formula  space group  theory  result
CsKAgBr3  P2_1/m  r2SCAN+rVV10  average Bader volume of Cs 38.7 Å^3; average Bader volume of K 21.2 Å^3; average Bader volume of Ag 22.7 Å^3; average Bader volume of Br 42.1 Å^3
Y2Ga7  P-3m1  DFT (r2SCAN)  average Bader volume of Y 16.6 Å^3; average Bader volume of Ga 19.5 Å^3
Mg2VN3  Cmc2_1  DFT (r2SCAN)  average Bader volume of Mg 5.3 Å^3; average Bader volume of V 7.8 Å^3; average Bader volume of N 17.9 Å^3
ReB2-type RuB2  P63/mmc  DFT (r2SCAN)  average Bader volume of Ru 12.8 Å^3; average Bader volume of B 6.9 Å^3
NiAl  C2/m  DFT (r2SCAN)  average Bader volume of Ni 17.8 Å^3; average Bader volume of Al 6.1 Å^3
C8H16CuN8Pt  P-1  r2SCAN+rVV10  average Bader volume of Cu 9.9 Å^3; average Bader volume of Pt 22.3 Å^3; average Bader volume of C 9.4 Å^3; average Bader volume of N 16.8 Å^3; average Bader volume of H 5.1 Å^3
Ir2Zn5  C2/c  DFT (r2SCAN)  average Bader volume of Ir 19.5 Å^3; average Bader volume of Zn 11.8 Å^3
C14H18  P2_1/c  r2SCAN+rVV10  average Bader volume of C 9.9 Å^3; average Bader volume of H 6.6 Å^3